1. (001)-(2×1) surface of Si, clean away from the reaction site, reaction H* + H* → H2(g) (recombinative desorption) at facing atoms of two dimer rows (Si-H and Si-H), A = 2.36 nm² per surface cell: r²SCAN+rVV10 (remark: a bare dimer is flat rather than buckled in some state; its electronic state is in doubt) zero-point correction to the activation barrier -0.15 eV
2. α-cristobalite SiO2(101) with 4.9 F per nm², etch step (*O)3SiF + HCl(g) → (*O)2SiClF + *OH (HCl breaking the Si-O back bond), 1.63 nm² cell: r²SCAN+rVV10 ZPE correction to the activation energy from the adsorbed state 0.03 eV, ZPE correction to ETS (referenced to the separated reactants) 0.05 eV, ZPE correction to E_ads (before reaction) 0.02 eV, ΔZPE of reaction, from isolated reactants to product 0.12 eV
3. β-Si3N4(0001) passivated by 6.0 NH2 and 6.0 NH per nm², etch step (*N)2(*NH)Si(NH2) + HF(g) → (*N)2SiF(NH2)···*NH2 (HF adding across the Si-N back bond (to *NH), with a neighbouring group of the surface as the proton's relay), surface area of 1.50 nm² per cell: r²SCAN+rVV10 zero-point correction to the activation barrier from the adsorbed state 0.04 eV, ZPE(TS) − ZPE(separated reactants) 0.12 eV, zero-point energy correction to the pre-reaction adsorption energy 0.08 eV, ΔZPE of reaction (separated reactants → product) 0.16 eV
4. Ge(111):H (1 H per top Ge), etch step (*Ge)3GeF + HF(g) + H2O(g) → (*Ge)2GeF2 + *GeH + H2O(g) (HF breaking the Ge-Ge back bond, with H2O as the proton's relay), simulation cell of 1.25 nm²: r²SCAN+rVV10 ZPE correction to the activation energy from the adsorbed state -0.12 eV, ZPE correction to ETS (referenced to the separated reactants) 0.04 eV, zero-point vibrational energy (ZPVE) correction to the coadsorption energy of the two unreacted molecules 0.16 eV, ZPE(separated products) − ZPE(separated reactants) 0.01 eV
5. α-Al2O3(0001) slab with a fluorinated surface holding 15.3 F per nm², ligand transfer F* + Si(CH3)3(NMe2) → NMe2* + SiF(CH3)3, which hands NMe2 to a top Al atom (originally bonded to 3 O and 3 F), surface area of 1.37 nm² per cell: r²SCAN+rVV10 zero-point correction to the activation barrier from the adsorbed state -0.03 eV, ZPE(TS) − ZPE(separated reactants) -0.03 eV, zero-point energy correction to the pre-reaction adsorption energy 0 eV
6. Si0.5Ge0.5(100) (2×1) reconstruction with one H on each atom of the dimers, etch step (*Ge)GeF3 + HF(g) + H2O(g) → *GeH + GeF4(g) + H2O(g) (HF breaking the last Ge-Ge back bond, with H2O as the proton's relay; once the site has reacted with 2 HF), surface area of 1.22 nm² per cell: r²SCAN+rVV10 (remark: one random arrangement of the alloy) zero-point correction to the activation barrier from the adsorbed state -0.12 eV, ZPE(TS) − ZPE(separated reactants) 0.06 eV, zero-point contribution to E_coads of both molecules before reaction 0.18 eV, ΔE_ZPE for the reaction, from isolated reactants to isolated products 0.00 eV
7. clean w-ZnO(10-10), reaction HfCl4 → HfCl3* + Cl* (dissociative adsorption), A = 1.34 nm² per surface cell: r²SCAN+rVV10 zero-point energy correction to the activation energy from the adsorbed state -0.01 eV, zero-point correction to ETS, with the separated reactants as the zero of energy 0.01 eV, ΔZPE_ads before reaction 0.03 eV, ΔZPE of reaction (separated reactants → product) 0.01 eV
8. clean AlN(10-10), reaction NH3(g) → NH2* + H* (dissociative adsorption; NH2 goes to the Al atom and H to the N atom) at two top atoms that surface each other across a trough (bare Al and bare N), 1.23 nm² cell: r²SCAN+rVV10 zero-point energy correction to the activation energy from the adsorbed state -0.14 eV, zero-point correction to ETS, with the separated reactants as the zero of energy -0.03 eV, ΔZPE_ads before reaction 0.11 eV, ΔZPE of reaction (separated reactants → product) 0.04 eV
9. 4H-SiC(11-20) that is otherwise covered with H, reaction SiH2Cl2(g) → SiHCl2* + H* (dissociative adsorption; SiHCl2 goes to the C atom and H to the Si atom) at two bonded surface atoms (bare Si and bare C), A = 1.07 nm² per surface cell: r²SCAN+rVV10 zero-point energy correction to the activation energy from the adsorbed state 0.01 eV, zero-point correction to ETS, with the separated reactants as the zero of energy 0.02 eV, ΔZPE_ads before reaction 0.02 eV, ΔZPE of reaction (separated reactants → product) 0.09 eV
10. bare amorphous InGaZnO4, etch step (*F)2(*O)2(*OH)Zn → the surface without it + ZnF2(g) (ZnF2 leaving; once the site has reacted with 2 HF), 1.16 nm² cell: r²SCAN+rVV10 (remark: one patch of a glass that a learned potential made; other bonds change too; the saddle covers only part of the step) zero-point correction to the activation barrier -0.03 eV
11. hydroxylated monoclinic HfO2(001) surface with a bridging OH density of 7.6 nm⁻², reaction O-H* + SiMe3(NMe2) → O-SiMe3* + HNMe2 (first ligand exchange), A = 1.06 nm² per surface cell: r²SCAN+rVV10 zero-point energy correction to the activation energy from the adsorbed state 0.04 eV, zero-point correction to ETS, with the separated reactants as the zero of energy 0.04 eV, ΔZPE_ads before reaction 0.00 eV, change in zero-point energy from the separated reactants to the separated products 0.05 eV
12. GaN(0001) surface with spectator H adatoms away from the reaction site, reaction CH3* + H* → CH4(g) (recombinative desorption) at two neighbouring top atoms (In-CH3 and Ga-H), θ(H) = 3/4, in-plane cell area 1.05 nm²: r²SCAN+rVV10 zero-point correction to the activation barrier -0.07 eV, zero-point correction to ΔE_rxn, to the separated products 0.03 eV
13. fluorinated (111)-oriented slab of bixbyite In2O3 with 3.4 × 10¹⁴ fluorine atoms per cm², ligand transfer F* + HCl → Cl* + HF, which hands Cl to a top In atom (originally bonded to 3 O and 3 F), surface area of 1.78 nm² per cell: r²SCAN+rVV10 zero-point correction to the activation barrier from the adsorbed state -0.01 eV, ZPE(TS) − ZPE(separated reactants) 0.04 eV, zero-point energy correction to the pre-reaction adsorption energy 0.04 eV, ΔE_ZPE for the reaction, from isolated reactants to isolated products 0.05 eV